Computed values

r2SCAN run on tetragonal CoIrGa2 (P4/mmm, no. 123) finished: bulk modulus K = 212 GPa